Calculated properties

1. amorphous In-Ga-Zn oxide (In:Ga:Zn = 5:1:6), O atom (bonded to 2 In and 2 Zn; 3.49 Å from the defect) at an O vacancy (charge +2; the missing O was bonded to 1 In, 1 Ga and 2 Zn; nearest metals Zn at 1.9 Å, Zn at 2.2 Å, Ga at 2.4 Å, In at 2.6 Å and Zn at 3.1 Å): LAK on r2SCAN geometries (remark: such values missed their lab check; a learned potential made the glass) ¹⁷O C_Q 1.95 MHz
2. amorphous InGaZnO_x (In/Ga/Zn molar ratio 2/1/3), Zn atom (bonded to 4 O; 3.55 Å from the defect) at an O vacancy with one H 3.6 Å away (charge -1; as H on metal; the missing O was bonded to 1 In, 2 Ga and 1 Zn; the metals nearest to the vacant site are Ga at 1.3 Å, In at 1.7 Å, Zn at 2.7 Å, Ga at 3.1 Å and Zn at 3.3 Å): LAK on r2SCAN geometries (remark: such values missed their lab check; a learned potential made the glass; metals trap two of the electrons, and in HSE06 such forms are almost never as stable as charge +1; the sign means little, as η is near 1) ⁶⁷Zn quadrupole coupling C_Q (eQV_zz/h) 12.6 MHz
3. gaseous YCl2(SH), name: dichloro(sulfanyl)yttrium: G0W0@ωB97X-D3(BJ)//ωB97X-D3(BJ) (remark: not checked against measurements) E_B of occupied level 1 (numbered from the HOMO, degenerate levels grouped) 10.1 eV, E_B of occupied level 2 (numbered from the HOMO, degenerate levels grouped) 10.6 eV, E_B of occupied level 3 (numbered from the HOMO, degenerate levels grouped) 11.8 eV, E_B of occupied level 4 (numbered from the HOMO, degenerate levels grouped) 12.1 eV, E_B of occupied level 5 (numbered from the HOMO, degenerate levels grouped) 12.4 eV, E_B of occupied level 6 (numbered from the HOMO, degenerate levels grouped) 12.9 eV
4. the reaction SiH3F* → SiH3* + F* on Si/Ti-terminated Ti5Si3(0001): optB88-vdW//rev-vdW-DF2 (remark: not checked against measurements; the program warned about an electronic state) energy change of the surface reaction, each species adsorbed on its own -1.08 eV